gas-phase dipolar dissociation e⁻ + Mo(C2H4)(CO)2 → Mo(CO)2⁻ + C2H4⁺ + e⁻ by ωB97M-V//ωB97X-D3(BJ) (remark: not checked against measurements) → thermodynamic energy threshold E_thr at 0 K 11.01 eV